When a two-dimensional (2D) nanosheet of monoclinic UB2O6 (uranyl metaborate) [C2, monoclinic] (3 layers) is calculated with r2SCAN+D3(BJ), the conduction band minimum below the vacuum level is 5.57 eV. We ran r2SCAN+SOC on tetragonal InMg3Zn2 [P4/mmm, tetragonal] (remark: doubtful: it includes the strain energy of another functional's geometry) and found that its formation energy from the elements is -0.08 eV per atom. When monoclinic AsPd2Se [P21/c, monoclinic] is calculated with PBEsol (remark: without LO-TO splitting), the highest phonon wavenumber at q = 0 (without LO–TO splitting) is 219 cm-1. When the (11-20) surface of VB3 [R-3m] (7.3 Å film) is calculated with HSEsol, the WF is 4.91 eV. When Al substituting for Ge (site 2 of 4) in Sn3Ge4 [R-3m] (1 in 24) is calculated with LDA, the energy of substitution is 0.39 eV. When monoclinic Ga2STe [C2/m, monoclinic] is calculated with MGGAC, the directionally averaged hole effective mass (harmonic mean) is 0.460 m0. When monoclinic KSe4Sn2 [Cm, monoclinic] is calculated with HSE06, the formation energy from the elements is -0.68 eV per atom. We ran r2SCAN on tetragonal MnSe (manganese monoselenide) [P4/nmm, tetragonal] and found that its maximum local spin moment is 4.215 μB. We ran r2SCAN on tetragonal AgBaLaO4 [I4mm, tetragonal] and found that its average volume per atom is 15.5 Å^3/atom. We ran HISS on the (100) tetragonal Cu3Pt4 surface [I4/mmm, tetragonal] (4.1 Å film) and found that its density of states within about 0.2 eV of the Fermi energy is 0.505 states/eV per atom. When Zn incorporated on the Ge sublattice (site 1 of 2) in tetragonal Co4Ge6Hf [I-42m, tetragonal] (1 in 18) is calculated with PBEsol, the energy of substitution is -0.01 eV. We ran HISS on the (010) orthorhombic Co3Fe4Ni2Pt surface [Amm2, orthorhombic] (5.4 Å film) (remark: doubtful: it includes the strain energy of another functional's geometry) and found that its surface energy γ is 1.57 J/m^2.